DFT results

compound, case, functional, remark, result
H₃PO₄-assisted hydrolysis of the Si–N bond of SiF₂-NH in the SiF₂NH(SiH₂NH)₂ ring (a silicon nitride cluster model) in aqueous solution, "3 further explicit waters, etchant at 1 mol/L, an alternative to the lowest path found, associative path", ωB97M-V/SMD//B3LYP-D4, this method missed its lab check; the vibrations don't confirm a saddle; ωB97M-V's Si-N barriers are far below those from measured etch rates, ΔG‡ at 25 °C (maximum rise in G from the reactants or any prior minimum) 77.0 kJ mol⁻¹
"freestanding HfO₂ membrane with (011) faces and 8 cation layers, derived from the polar oIII polymorph (Pca2_1)", "polar axis c, with 3 × (O replaced by NH) on each face per 37 Å² cell", one-shot HSE06 on r2SCAN+rVV10 orbitals and geometries, not checked against measurements; includes the effect of the field from its faces' net charge; the bare film is only metastable; it may have no barrier to the lower form; only metastable, "E_sub per O replaced by NH (referenced to the clean slab, NH₃ consumed, H₂O formed, negative if favored) 0.902 eV"